{"compound": "orthorhombic Ir2S3", "space_group": "Pbcn", "system": "wavelength: 940, thickness: 600, diameter: 5, bias: 1.2, gap: G0W0, bands: hse06", "method": "a photodiode's simulation (drift-diffusion, with G0W0's gap, HSE06's carriers and r²SCAN+rVV10's spectrum)", "quantum efficiency at 940 nm [%]": 0.00, "bandwidth-efficiency product [GHz]": 0.00}